BaSrZr2O6 (space group I-42m)
functional: HSE06, of the electrons alone, at long wavelengths
refractive index n: 2.035
birefringence Δn: 0.020